## AgBSe2 (space group Cc)
r2SCAN+rVV10 results
net moment: 0.00 μB/atom